Relaxed structures from a DFT study of an adlayer of vtms on Al/Cu-terminated θ-CuAl2(101)

They can include metastable forms and reference structures, such as a clean host or a free molecule. Learned potentials proposed many of the starting structures, and made any amorphous part.

A slab (Al48C15Cu24H36Si3), relaxed in rev-vdW-DF2 with the first 30 atoms held:
126
Lattice="12.0884 0 0 -3.0221 11.6434 0 0 0 25" pbc="T T F"
Al 3.979 2.763 6
Al 10.023 2.763 6
Al 0.957 6.644 6
Al 7.001 6.644 6
Al -2.065 10.525 6
Al 3.979 10.525 6
Cu 0 1.254 6.348
Cu 6.044 1.254 6.348
Cu 3.022 5.135 6.348
Cu 9.066 5.135 6.348
Cu 0 9.016 6.348
Cu 6.044 9.016 6.348
Al 0.957 3.626 6.696
Al 7.001 3.626 6.696
Al 3.979 7.507 6.696
Al 10.023 7.507 6.696
Al 0.957 11.388 6.696
Al 7.001 11.388 6.696
Al 2.065 1.235 7.896
Al 8.11 1.235 7.896
Al -0.957 5.116 7.896
Al 5.088 5.116 7.896
Al 2.065 8.997 7.896
Al 8.11 8.997 7.896
Cu 3.022 3.607 8.244
Cu 9.066 3.607 8.244
Cu 0 7.488 8.244
Cu 6.044 7.488 8.244
Cu 3.022 11.369 8.244
Cu 9.066 11.369 8.244
Al 5.059 2.082 8.563
Al 11.129 2.087 8.583
Al 2.001 5.943 8.591
Al 8.095 5.973 8.607
Al 5.054 9.844 8.604
Al -0.975 9.857 8.614
Al 6.989 3.564 9.73
Al 3.982 7.428 9.683
Al 10.06 7.497 9.73
Al 1.011 11.332 9.723
Al 7.004 11.365 9.714
Al 0.966 3.574 9.766
Cu 2.978 2.019 10.087
Cu 9.017 2.05 10.107
Cu 5.997 5.917 10.131
Cu -0.048 5.895 10.184
Cu 3.024 9.779 10.223
Cu 8.992 9.791 10.173
Al 0.931 0.389 10.468
Al 6.982 0.44 10.517
Al 10.081 4.283 10.475
Al 3.907 4.365 10.498
Al 0.813 8.249 10.617
Al 6.77 8.354 10.621
Al 11.081 1.946 11.595
Al 4.988 1.974 11.578
Al 7.975 5.76 11.609
Al 1.931 5.788 11.735
Cu 2.998 0.363 11.901
Cu 2.969 8.012 11.888
Cu 8.932 8.069 11.907
Al -1.14 9.758 11.945
Cu 9.021 0.498 11.966
Cu 5.992 4.249 11.998
Al 1.627 2.296 12.248
Cu 0.154 4.184 12.153
Al -1.535 6.255 12.189
Al 4.886 9.867 12.165
Al 7.641 2.502 12.318
Al 4.639 6.298 12.323
Al 1.687 10.362 12.324
Al 7.715 10.495 12.304
C -2.135 9.313 13.725
H 6.037 0.065 13.885
C 0.584 5.336 13.88
H 1.297 6.195 13.861
H 9.557 8.294 13.94
C -0.827 5.898 14.033
C 4.029 9.785 14.023
C 8.85 10.353 13.967
C 2.751 10.635 14.021
H -2.806 11.375 14.012
H 3.354 3.484 14.335
H 3.819 8.745 14.329
H -1.288 9.39 14.435
H 10.569 5.156 14.471
H 6.375 8.323 14.54
H -0.873 6.805 14.661
H 4.777 10.175 14.734
H 0.657 1.854 14.843
H 0.638 8.396 14.941
H -0.413 11.512 14.878
H 9.202 0.153 15.07
H 11.269 2.76 15.239
C 3.034 4.029 15.239
H 3.557 5 15.237
Si 1.17 4.285 15.344
H 7.725 7.548 15.396
C 7.008 8.385 15.44
H 3.723 1.109 15.479
C 0.248 2.646 15.49
Si 7.916 10.037 15.576
Si 1.783 10.517 15.63
C 3.361 0.083 15.654
C 1.193 8.74 15.829
H 2.058 8.069 15.952
C 6.76 11.476 15.951
H 3.392 3.459 16.112
H 10.374 0.699 16.283
H 6.361 8.216 16.315
H 0.314 2.285 16.53
H 2.857 0.066 16.634
H 0.542 8.613 16.708
H -2.226 9.072 16.84
H 6.051 11.228 16.756
C 0.801 5.218 16.943
H 6.357 0.299 16.983
H -0.274 5.43 17.046
H 1.339 6.174 16.999
C 9.142 9.889 17.004
H -2.377 10.822 17.134
C 2.912 10.93 17.083
H 3.75 10.22 17.151
H 1.106 4.607 17.807
H 8.614 9.683 17.949
H 2.357 10.889 18.033

A slab (Al48C15Cu24H36Si3), relaxed in rev-vdW-DF2 with the first 30 atoms held:
126
Lattice="12.0884 0 0 -3.0221 11.6434 0 0 0 25" pbc="T T F"
Al 3.979 2.763 6
Al 10.023 2.763 6
Al 0.957 6.644 6
Al 7.001 6.644 6
Al -2.065 10.525 6
Al 3.979 10.525 6
Cu 0 1.254 6.348
Cu 6.044 1.254 6.348
Cu 3.022 5.135 6.348
Cu 9.066 5.135 6.348
Cu 0 9.016 6.348
Cu 6.044 9.016 6.348
Al 0.957 3.626 6.696
Al 7.001 3.626 6.696
Al 3.979 7.507 6.696
Al 10.023 7.507 6.696
Al 0.957 11.388 6.696
Al 7.001 11.388 6.696
Al 2.065 1.235 7.896
Al 8.11 1.235 7.896
Al -0.957 5.116 7.896
Al 5.088 5.116 7.896
Al 2.065 8.997 7.896
Al 8.11 8.997 7.896
Cu 3.022 3.607 8.244
Cu 9.066 3.607 8.244
Cu 0 7.488 8.244
Cu 6.044 7.488 8.244
Cu 3.022 11.369 8.244
Cu 9.066 11.369 8.244
Al 5.084 2.093 8.599
Al 11.066 2.066 8.578
Al 2.063 5.982 8.605
Al 8.074 5.958 8.59
Al -0.993 9.842 8.618
Al 5.022 9.821 8.564
Al 7.005 11.297 9.641
Al 0.921 3.569 9.707
Al 7.063 3.564 9.736
Al 10.019 7.451 9.728
Al 0.945 11.368 9.706
Al 4.026 7.486 9.752
Cu 2.934 2.055 10.117
Cu -0.045 5.925 10.124
Cu 6.019 5.896 10.14
Cu 8.998 9.789 10.14
Cu 9.073 2.009 10.23
Cu 2.94 9.771 10.155
Al 6.988 0.344 10.478
Al 4.042 4.303 10.456
Al 0.897 8.267 10.52
Al 0.657 0.59 10.594
Al 9.95 4.335 10.569
Al 6.894 8.206 10.589
Al 4.973 1.932 11.598
Al 1.98 5.795 11.604
Al -1.085 9.799 11.66
Cu 9.067 0.169 11.847
Al 7.991 5.86 11.762
Cu 2.85 0.464 11.938
Al 4.88 9.633 11.882
Cu 6.159 4.189 11.968
Cu -0.011 4.34 11.981
Cu 2.96 8.063 11.974
Cu 9.064 8.155 11.999
Al 10.84 2.094 12.25
Al 4.575 6.242 12.236
Al 1.592 10.459 12.232
Al 7.595 2.25 12.28
Al 1.561 2.55 12.282
Al -1.396 6.389 12.294
Al 7.686 10.162 12.353
C 6.923 5.35 13.674
C 3.772 9.293 13.724
C 2.676 10.347 13.925
H 9.927 3.554 14.023
H 7.8 5.953 13.994
C 5.602 6.077 13.973
H 3.113 11.366 13.978
C 8.463 1.943 14.085
C 9.924 2.442 14.055
H 3.427 8.299 14.081
H 7.048 4.407 14.229
H 5.798 7.146 14.201
H 8.411 0.863 14.323
H 4.68 9.467 14.337
H 3.926 3.197 14.388
H 1.011 7.758 14.643
H -0.4 8.836 14.683
H 2.877 0.13 14.899
H 7.855 2.451 14.858
H 2.354 5.797 14.882
H 9.024 11.558 14.897
H 5.518 2.923 15.139
H 1.145 2.675 15.169
C 0.52 8.555 15.224
C 4.559 3.452 15.255
Si 4.737 5.311 15.469
Si 1.611 10.077 15.466
H 7.41 11.158 15.536
Si 10.855 1.992 15.638
H 0.165 4.081 15.636
C 11.312 0.163 15.681
C 3.01 5.995 15.746
C 0.341 3.013 15.842
C 0.489 11.553 15.774
H 3.009 7.076 15.939
H 4.091 0.815 16.002
H 4.061 3.044 16.15
H 0.215 8.12 16.189
H 2.551 5.504 16.62
H -0.178 11.352 16.629
H 8.741 11.542 16.652
H 3.479 9.064 16.832
H 0.716 2.923 16.875
H 6.817 5.245 16.863
C 5.802 5.654 16.986
C 2.748 9.876 16.96
H 8.83 1.735 17.109
C 9.737 2.359 17.117
H 9.418 3.414 17.12
H 3.315 10.807 17.128
H 5.897 6.736 17.168
H 5.366 5.199 17.89
H 2.171 9.666 17.874
H 10.266 2.168 18.064

A slab (Al48C15Cu24H36Si3), relaxed in rev-vdW-DF2 with the first 30 atoms held:
126
Lattice="12.0884 0 0 -3.0221 11.6434 0 0 0 25" pbc="T T F"
Al 3.979 2.763 6
Al 10.023 2.763 6
Al 0.957 6.644 6
Al 7.001 6.644 6
Al -2.065 10.525 6
Al 3.979 10.525 6
Cu 0 1.254 6.348
Cu 6.044 1.254 6.348
Cu 3.022 5.135 6.348
Cu 9.066 5.135 6.348
Cu 0 9.016 6.348
Cu 6.044 9.016 6.348
Al 0.957 3.626 6.696
Al 7.001 3.626 6.696
Al 3.979 7.507 6.696
Al 10.023 7.507 6.696
Al 0.957 11.388 6.696
Al 7.001 11.388 6.696
Al 2.065 1.235 7.896
Al 8.11 1.235 7.896
Al -0.957 5.116 7.896
Al 5.088 5.116 7.896
Al 2.065 8.997 7.896
Al 8.11 8.997 7.896
Cu 3.022 3.607 8.244
Cu 9.066 3.607 8.244
Cu 0 7.488 8.244
Cu 6.044 7.488 8.244
Cu 3.022 11.369 8.244
Cu 9.066 11.369 8.244
Al 5.084 2.093 8.599
Al 11.066 2.066 8.578
Al 2.064 5.982 8.605
Al 8.074 5.958 8.589
Al -0.993 9.842 8.618
Al 5.021 9.821 8.564
Al 7.004 11.297 9.641
Al 0.921 3.569 9.707
Al 7.063 3.564 9.735
Al 10.019 7.451 9.728
Al 0.945 11.368 9.706
Al 4.026 7.486 9.752
Cu 2.934 2.055 10.117
Cu -0.045 5.926 10.124
Cu 6.019 5.896 10.14
Cu 8.997 9.79 10.14
Cu 9.073 2.009 10.23
Cu 2.94 9.771 10.155
Al 6.989 0.344 10.478
Al 4.042 4.303 10.456
Al 0.898 8.268 10.521
Al 0.657 0.59 10.594
Al 9.951 4.337 10.568
Al 6.894 8.206 10.59
Al 4.973 1.931 11.598
Al 1.982 5.795 11.603
Al -1.084 9.798 11.66
Cu 9.068 0.17 11.847
Al 7.992 5.86 11.762
Cu 2.85 0.464 11.938
Al 4.881 9.634 11.881
Cu 6.16 4.188 11.968
Cu -0.009 4.341 11.98
Cu 2.961 8.064 11.974
Cu 9.064 8.155 11.999
Al 10.838 2.098 12.249
Al 4.575 6.242 12.236
Al 1.593 10.461 12.232
Al 7.594 2.247 12.281
Al 1.561 2.549 12.283
Al -1.395 6.39 12.293
Al 7.686 10.162 12.354
C 6.925 5.349 13.674
C 3.772 9.292 13.723
C 2.676 10.347 13.925
H 9.916 3.562 14.016
H 7.801 5.951 13.994
C 5.603 6.076 13.972
H 3.114 11.366 13.979
C 8.464 1.942 14.085
C 9.921 2.45 14.052
H 3.425 8.299 14.081
H 7.048 4.405 14.228
H 5.8 7.144 14.201
H 8.419 0.862 14.323
H 4.68 9.465 14.336
H 3.928 3.195 14.388
H 1.009 7.758 14.646
H -0.4 8.838 14.68
H 2.884 0.138 14.899
H 7.853 2.445 14.86
H 2.356 5.795 14.884
H -3.001 11.622 14.873
H 5.519 2.921 15.142
H 1.126 2.782 15.164
C 0.518 8.557 15.223
C 4.56 3.451 15.256
Si 4.739 5.311 15.469
Si 1.611 10.077 15.466
H 7.489 11.17 15.518
Si 10.861 2.014 15.635
C 11.372 0.199 15.663
H 0.103 4.146 15.661
C 3.013 5.995 15.747
C 0.315 3.081 15.848
C 0.492 11.555 15.775
H 3.012 7.077 15.936
H 4.097 0.814 16.009
H 4.06 3.045 16.151
H 0.209 8.124 16.189
H 2.555 5.507 16.622
H -0.179 11.353 16.627
H 8.813 11.585 16.63
H 3.475 9.059 16.834
H 0.698 2.986 16.878
H 6.82 5.241 16.86
C 5.806 5.651 16.985
C 2.747 9.874 16.96
H 8.846 1.681 17.105
C 9.731 2.336 17.115
H 9.375 3.38 17.123
H 3.317 10.803 17.127
H 5.903 6.734 17.166
H 5.37 5.197 17.889
H 2.169 9.668 17.875
H 10.267 2.159 18.061

A slab (Al48C15Cu24H36Si3), relaxed in rev-vdW-DF2 with the first 30 atoms held:
126
Lattice="12.0884 0 0 -3.0221 11.6434 0 0 0 25" pbc="T T F"
Al 3.979 2.763 6
Al 10.023 2.763 6
Al 0.957 6.644 6
Al 7.001 6.644 6
Al -2.065 10.525 6
Al 3.979 10.525 6
Cu 0 1.254 6.348
Cu 6.044 1.254 6.348
Cu 3.022 5.135 6.348
Cu 9.066 5.135 6.348
Cu 0 9.016 6.348
Cu 6.044 9.016 6.348
Al 0.957 3.626 6.696
Al 7.001 3.626 6.696
Al 3.979 7.507 6.696
Al 10.023 7.507 6.696
Al 0.957 11.388 6.696
Al 7.001 11.388 6.696
Al 2.065 1.235 7.896
Al 8.11 1.235 7.896
Al -0.957 5.116 7.896
Al 5.088 5.116 7.896
Al 2.065 8.997 7.896
Al 8.11 8.997 7.896
Cu 3.022 3.607 8.244
Cu 9.066 3.607 8.244
Cu 0 7.488 8.244
Cu 6.044 7.488 8.244
Cu 3.022 11.369 8.244
Cu 9.066 11.369 8.244
Al 5.08 2.099 8.619
Al 11.065 2.063 8.574
Al 2.065 5.98 8.618
Al 8.074 5.963 8.583
Al -0.998 9.839 8.612
Al 5.02 9.816 8.568
Al 6.996 11.302 9.642
Al 0.91 3.58 9.706
Al 7.089 3.582 9.713
Al 10.013 7.453 9.73
Al 0.935 11.364 9.697
Al 4.037 7.478 9.768
Cu 2.897 2.041 10.105
Cu -0.055 5.929 10.125
Cu 8.995 9.799 10.133
Cu 9.081 2.021 10.224
Cu 6.045 5.893 10.175
Cu 2.941 9.769 10.159
Al 3.917 4.339 10.437
Al 6.976 0.356 10.483
Al 0.913 8.265 10.528
Al 0.644 0.594 10.594
Al 9.885 4.384 10.6
Al 6.908 8.204 10.59
Al 4.899 1.852 11.626
Al 1.961 5.833 11.646
Al -1.073 9.798 11.645
Cu 5.951 4.062 11.817
Cu 9.046 0.197 11.851
Cu 2.815 0.456 11.944
Al 4.889 9.647 11.875
Cu -0.028 4.349 11.98
Al 7.922 5.901 11.968
Cu 2.995 8.06 11.992
Cu 9.08 8.192 11.993
Al 10.839 2.092 12.249
Al 1.597 10.487 12.235
Al 7.583 2.318 12.258
Al 1.559 2.565 12.282
Al 4.635 6.228 12.27
Al -1.39 6.424 12.292
Al 7.68 10.193 12.341
C 3.774 9.301 13.723
C 7.099 5.666 13.853
C 2.683 10.358 13.924
C 9.928 2.481 14.047
H 9.964 3.592 14.017
C 5.657 6.193 14.023
H 3.125 11.375 13.979
C 8.457 2.03 14.071
H 3.433 8.311 14.096
H 7.19 4.62 14.193
H 5.692 7.282 14.231
H 8.364 0.956 14.327
H 4.69 9.481 14.322
H 4.069 3.225 14.443
H 7.81 6.247 14.472
H 1.027 7.763 14.676
H -0.382 8.844 14.67
H 7.856 2.575 14.823
H 2.857 0.117 14.903
H 2.406 5.762 14.863
H 8.881 11.496 14.978
H 1.157 2.538 15.168
H 5.69 3.031 15.158
C 0.527 8.572 15.232
C 4.709 3.51 15.296
Si 4.803 5.378 15.5
Si 1.618 10.095 15.467
Si 10.828 2.016 15.645
H 0.262 4.015 15.59
H 7.234 11.21 15.593
C 11.17 0.165 15.741
C 3.036 5.977 15.743
C 0.372 2.945 15.827
C 0.499 11.575 15.765
H 4.1 0.849 15.941
H 2.979 7.055 15.95
H 4.253 3.081 16.203
H 0.203 8.156 16.2
H 2.582 5.453 16.6
H -0.138 11.399 16.647
H 8.562 11.542 16.727
H 3.483 9.075 16.829
H 0.738 2.862 16.864
H 6.835 5.398 16.964
C 5.804 5.774 17.048
C 2.758 9.893 16.958
H 8.785 1.927 17.111
C 9.727 2.497 17.104
H 9.47 3.568 17.069
H 3.333 10.819 17.122
H 5.857 6.861 17.218
H 5.35 5.316 17.941
H 2.183 9.689 17.875
H 10.239 2.307 18.061

A slab (Al48C20Cu24H48Si4), relaxed in rev-vdW-DF2 with the first 30 atoms held:
144
Lattice="12.0884 0 0 -3.0221 11.6434 0 0 0 25" pbc="T T F"
Al 3.979 2.763 6
Al 10.023 2.763 6
Al 0.957 6.644 6
Al 7.001 6.644 6
Al -2.065 10.525 6
Al 3.979 10.525 6
Cu 0 1.254 6.348
Cu 6.044 1.254 6.348
Cu 3.022 5.135 6.348
Cu 9.066 5.135 6.348
Cu 0 9.016 6.348
Cu 6.044 9.016 6.348
Al 0.957 3.626 6.696
Al 7.001 3.626 6.696
Al 3.979 7.507 6.696
Al 10.023 7.507 6.696
Al 0.957 11.388 6.696
Al 7.001 11.388 6.696
Al 2.065 1.235 7.896
Al 8.11 1.235 7.896
Al -0.957 5.116 7.896
Al 5.088 5.116 7.896
Al 2.065 8.997 7.896
Al 8.11 8.997 7.896
Cu 3.022 3.607 8.244
Cu 9.066 3.607 8.244
Cu 0 7.488 8.244
Cu 6.044 7.488 8.244
Cu 3.022 11.369 8.244
Cu 9.066 11.369 8.244
Al 5.03 2.07 8.597
Al 11.073 2.07 8.597
Al 2.033 5.956 8.574
Al 8.077 5.955 8.574
Al -0.986 9.852 8.609
Al 5.058 9.852 8.609
Al 0.95 3.586 9.676
Al 6.995 3.585 9.679
Al 4.005 7.449 9.672
Al 10.049 7.449 9.672
Al 0.983 11.332 9.76
Al 7.027 11.332 9.761
Cu -0.058 5.909 10.093
Cu 5.986 5.907 10.094
Cu 2.924 2.017 10.17
Cu 8.968 2.017 10.171
Cu 3.001 9.787 10.218
Cu 9.043 9.786 10.217
Al 3.946 4.296 10.457
Al 9.989 4.298 10.455
Al 0.926 0.428 10.591
Al 6.971 0.428 10.59
Al 0.746 8.285 10.56
Al 6.787 8.284 10.56
Al 1.921 5.681 11.602
Al 7.964 5.678 11.605
Al 4.949 1.981 11.745
Al 10.996 1.983 11.744
Cu 2.89 7.916 11.804
Cu 8.932 7.914 11.802
Cu -0.097 4.277 11.93
Cu 5.948 4.274 11.934
Cu 3.112 0.406 12.04
Cu 9.159 0.406 12.041
Al -1.158 9.781 12.007
Al 4.886 9.782 12.011
Al 1.528 2.576 12.299
Al 7.568 2.567 12.306
Al -1.466 6.244 12.276
Al 4.582 6.247 12.274
Al 1.638 10.161 12.349
Al 7.68 10.157 12.349
C 3.792 1.519 13.727
C 9.851 1.522 13.723
H 4.406 2.441 13.809
H 10.448 2.456 13.805
C -1.932 9.583 13.891
C 4.108 9.589 13.894
C 8.39 1.848 14.03
C 2.336 1.871 14.031
C 2.697 10.173 14.089
C 8.741 10.157 14.088
H -1.908 8.512 14.153
H 4.123 8.518 14.157
H 7.825 0.921 14.265
H 1.757 0.954 14.272
H 8.825 11.249 14.264
H 2.785 11.266 14.255
H 4.246 0.795 14.416
H 10.319 0.805 14.41
H 2.48 5.204 14.388
H 8.469 5.172 14.395
H 6.162 8.022 14.432
H 0.129 8.023 14.45
H 1.658 7.141 14.602
H 7.681 7.123 14.582
H -1.219 10.071 14.578
H 4.823 10.072 14.583
H 5.882 3.802 14.896
H -0.134 3.902 14.855
H 4.012 4.589 15.044
H 10.018 4.59 15.045
C 0.971 7.822 15.129
C 7 7.807 15.112
C 2.936 4.682 15.243
C 8.941 4.661 15.248
Si 2.085 3.033 15.52
Si 8.131 2.993 15.53
Si 1.881 9.395 15.614
Si 7.926 9.368 15.608
C 0.251 3.354 15.73
H -0.321 2.418 15.829
C 6.291 3.262 15.764
H -0.001 11.088 15.826
H 6.067 11.08 15.829
H 5.747 2.31 15.866
H 0.577 7.288 16.01
H 6.599 7.271 15.989
H 2.812 5.326 16.13
H 8.807 5.303 16.135
H 3.881 8.148 16.518
H 9.916 8.092 16.493
C 0.741 10.614 16.485
C 6.799 10.591 16.489
H 0.058 3.966 16.626
H 6.091 3.866 16.664
C 3.193 8.922 16.889
C 9.237 8.87 16.873
H 1.338 11.418 16.944
H 7.405 11.382 16.956
H 3.803 2.079 17.099
H 9.889 2.055 17.077
C 2.724 2.281 17.125
C 8.809 2.251 17.123
H -2.237 9.734 17.175
H 3.796 9.795 17.185
H 0.19 10.109 17.295
H 6.238 10.087 17.292
H 2.207 1.342 17.372
H 8.302 1.31 17.384
H 2.701 8.532 17.795
H 8.745 8.477 17.778
H 2.538 2.995 17.945
H 8.636 2.966 17.944

A slab (Al48C20Cu24H48Si4), relaxed in rev-vdW-DF2 with the first 30 atoms held:
144
Lattice="12.0884 0 0 -3.0221 11.6434 0 0 0 25" pbc="T T F"
Al 3.979 2.763 6
Al 10.023 2.763 6
Al 0.957 6.644 6
Al 7.001 6.644 6
Al -2.065 10.525 6
Al 3.979 10.525 6
Cu 0 1.254 6.348
Cu 6.044 1.254 6.348
Cu 3.022 5.135 6.348
Cu 9.066 5.135 6.348
Cu 0 9.016 6.348
Cu 6.044 9.016 6.348
Al 0.957 3.626 6.696
Al 7.001 3.626 6.696
Al 3.979 7.507 6.696
Al 10.023 7.507 6.696
Al 0.957 11.388 6.696
Al 7.001 11.388 6.696
Al 2.065 1.235 7.896
Al 8.11 1.235 7.896
Al -0.957 5.116 7.896
Al 5.088 5.116 7.896
Al 2.065 8.997 7.896
Al 8.11 8.997 7.896
Cu 3.022 3.607 8.244
Cu 9.066 3.607 8.244
Cu 0 7.488 8.244
Cu 6.044 7.488 8.244
Cu 3.022 11.369 8.244
Cu 9.066 11.369 8.244
Al 5.03 2.07 8.597
Al 11.072 2.07 8.597
Al 2.033 5.957 8.573
Al 8.076 5.954 8.575
Al -0.987 9.851 8.609
Al 5.059 9.852 8.609
Al 0.949 3.588 9.674
Al 6.994 3.584 9.681
Al 4.004 7.449 9.672
Al 10.048 7.451 9.674
Al 0.981 11.333 9.759
Al 7.027 11.334 9.763
Cu -0.059 5.912 10.093
Cu 5.986 5.906 10.095
Cu 2.922 2.018 10.169
Cu 8.966 2.018 10.173
Cu 3 9.788 10.219
Cu 9.04 9.787 10.217
Al 3.946 4.296 10.457
Al 9.987 4.299 10.454
Al 0.923 0.43 10.593
Al 6.969 0.43 10.589
Al 0.746 8.287 10.56
Al 6.785 8.283 10.56
Al 1.921 5.684 11.6
Al 7.962 5.677 11.606
Al 4.945 1.981 11.746
Al 10.994 1.985 11.743
Cu 2.891 7.918 11.806
Cu 8.931 7.915 11.803
Cu -0.099 4.28 11.926
Cu 5.946 4.272 11.937
Cu 3.107 0.408 12.04
Cu 9.156 0.407 12.044
Al -1.161 9.784 12.006
Al 4.881 9.783 12.015
Al 1.527 2.582 12.295
Al 7.564 2.563 12.313
Al -1.47 6.242 12.276
Al 4.582 6.247 12.272
Al 1.634 10.165 12.348
Al 7.673 10.153 12.348
C 3.774 1.513 13.732
C 9.861 1.529 13.72
H 4.399 2.427 13.813
H 10.445 2.472 13.8
C -1.938 9.572 13.887
C 4.095 9.587 13.896
C 8.396 1.836 14.03
C 2.322 1.88 14.033
H -1.91 8.5 14.145
C 8.734 10.14 14.088
C 2.686 10.177 14.09
H 4.103 8.514 14.155
H 7.842 0.901 14.261
H 1.734 0.969 14.273
H 8.812 11.231 14.269
H 2.779 11.27 14.257
H 4.22 0.785 14.422
H 10.339 0.818 14.406
H 2.504 5.215 14.39
H 8.425 5.155 14.413
H 0.137 8.019 14.434
H 6.147 8.022 14.404
H 1.666 7.143 14.604
H 7.653 7.105 14.567
H -1.227 10.059 14.578
H 4.81 10.063 14.588
H 5.859 3.729 14.921
H -0.13 3.948 14.851
H 4.025 4.584 15.056
H 9.985 4.595 15.058
C 0.971 7.821 15.123
C 6.975 7.795 15.092
C 2.949 4.687 15.248
C 8.907 4.649 15.264
Si 2.078 3.047 15.519
Si 8.127 2.966 15.54
Si 7.913 9.344 15.601
Si 1.869 9.399 15.614
C 0.247 3.391 15.725
H -0.337 2.463 15.82
C 6.283 3.194 15.786
H -0.022 11.083 15.82
H 6.074 11.075 15.821
H 5.761 2.229 15.884
H 0.569 7.286 16
H 6.558 7.261 15.963
H 2.825 5.332 16.134
H 8.765 5.286 16.153
H 9.892 8.046 16.474
H 3.873 8.165 16.527
C 0.717 10.61 16.482
C 6.795 10.574 16.483
H 0.06 4.003 16.623
H 6.072 3.789 16.689
C 9.22 8.825 16.862
C 3.177 8.934 16.895
H 1.307 11.415 16.948
H 7.41 11.357 16.956
H 9.907 2.043 17.073
H 3.781 2.073 17.1
C 8.826 2.231 17.128
C 2.703 2.285 17.124
H -2.249 9.682 17.172
H 3.772 9.811 17.197
H 0.165 10.099 17.287
H 6.223 10.076 17.282
H 8.329 1.287 17.397
H 2.176 1.35 17.367
H 8.725 8.427 17.763
H 2.683 8.539 17.798
H 8.656 2.948 17.948
H 2.522 2.997 17.946

A slab (Al48C20Cu24H48Si4), relaxed in rev-vdW-DF2 with the first 30 atoms held:
144
Lattice="12.0884 0 0 -3.0221 11.6434 0 0 0 25" pbc="T T F"
Al 3.979 2.763 6
Al 10.023 2.763 6
Al 0.957 6.644 6
Al 7.001 6.644 6
Al -2.065 10.525 6
Al 3.979 10.525 6
Cu 0 1.254 6.348
Cu 6.044 1.254 6.348
Cu 3.022 5.135 6.348
Cu 9.066 5.135 6.348
Cu 0 9.016 6.348
Cu 6.044 9.016 6.348
Al 0.957 3.626 6.696
Al 7.001 3.626 6.696
Al 3.979 7.507 6.696
Al 10.023 7.507 6.696
Al 0.957 11.388 6.696
Al 7.001 11.388 6.696
Al 2.065 1.235 7.896
Al 8.11 1.235 7.896
Al -0.957 5.116 7.896
Al 5.088 5.116 7.896
Al 2.065 8.997 7.896
Al 8.11 8.997 7.896
Cu 3.022 3.607 8.244
Cu 9.066 3.607 8.244
Cu 0 7.488 8.244
Cu 6.044 7.488 8.244
Cu 3.022 11.369 8.244
Cu 9.066 11.369 8.244
Al 5.028 2.07 8.597
Al 11.074 2.071 8.597
Al 2.033 5.955 8.574
Al 8.077 5.956 8.573
Al -0.986 9.852 8.609
Al 5.057 9.852 8.609
Al 0.951 3.583 9.68
Al 6.994 3.587 9.675
Al 4.005 7.45 9.673
Al 10.049 7.449 9.672
Al 0.983 11.332 9.762
Al 7.027 11.333 9.76
Cu -0.057 5.906 10.095
Cu 5.986 5.91 10.094
Cu 2.923 2.015 10.173
Cu 8.967 2.018 10.17
Cu 2.998 9.786 10.217
Cu 9.044 9.787 10.218
Al 3.945 4.296 10.454
Al 9.99 4.297 10.457
Al 0.926 0.427 10.59
Al 6.968 0.429 10.592
Al 0.742 8.283 10.559
Al 6.79 8.286 10.561
Al 1.921 5.675 11.604
Al 7.965 5.682 11.602
Al 4.95 1.982 11.746
Al 10.992 1.981 11.746
Cu 2.888 7.913 11.802
Cu 8.935 7.917 11.806
Cu -0.096 4.272 11.936
Cu 5.947 4.277 11.928
Cu 3.114 0.403 12.042
Cu 9.153 0.408 12.04
Al -1.162 9.78 12.014
Al 4.886 9.783 12.005
Al 1.522 2.563 12.311
Al 7.57 2.576 12.299
Al -1.462 6.246 12.272
Al 4.575 6.24 12.276
Al 1.632 10.15 12.35
Al 7.68 10.165 12.348
C 3.811 1.52 13.724
C 9.827 1.516 13.729
H 10.444 2.437 13.809
H 4.4 2.459 13.807
C -1.943 9.59 13.898
C 4.111 9.57 13.886
C 2.346 1.835 14.031
C 8.373 1.873 14.034
H 4.142 8.497 14.142
C 2.693 10.134 14.09
C 8.736 10.182 14.089
H -1.935 8.519 14.163
H 8.829 11.275 14.25
H 1.787 0.903 14.26
H 7.79 0.959 14.275
H 2.771 11.224 14.281
H 4.283 0.806 14.411
H 10.279 0.792 14.418
H 2.405 5.147 14.408
H 8.527 5.211 14.391
H 0.101 8.021 14.397
H 6.188 8.016 14.451
H 1.601 7.093 14.557
H 7.719 7.146 14.633
H -1.227 10.069 14.589
H 4.822 10.057 14.577
H 5.907 3.913 14.848
H -0.178 3.754 14.923
H 10.059 4.585 15.037
H 3.951 4.587 15.082
C 0.927 7.786 15.084
C 7.023 7.829 15.142
C 8.985 4.684 15.242
C 2.871 4.644 15.27
Si 2.081 2.965 15.542
Si 8.124 3.039 15.52
Si 1.877 9.326 15.6
Si 7.918 9.414 15.618
C 6.291 3.369 15.726
H 5.716 2.435 15.832
C 0.239 3.209 15.785
H 6.024 11.1 15.808
H -0.294 2.25 15.877
H 0.04 11.054 15.852
H 0.506 7.252 15.953
H 6.621 7.305 16.026
H 8.87 5.327 16.131
H 2.716 5.285 16.153
H 3.854 8.008 16.449
H 9.921 8.19 16.545
C 0.769 10.55 16.503
C 6.764 10.632 16.474
H 6.1 3.986 16.619
H 0.034 3.802 16.691
C 3.188 8.788 16.849
C 9.227 8.965 16.903
H 7.354 11.44 16.933
H 1.387 11.331 16.975
H 3.853 2.016 17.067
H 9.834 2.09 17.11
C 2.774 2.216 17.125
C 8.755 2.29 17.129
H 3.814 9.637 17.164
H -2.265 9.845 17.19
H 0.207 10.045 17.305
H 6.211 10.127 17.283
H 2.268 1.276 17.389
H 8.237 1.351 17.375
H 2.695 8.383 17.748
H 8.735 8.583 17.813
H 8.564 3.005 17.947
H 2.612 2.929 17.951
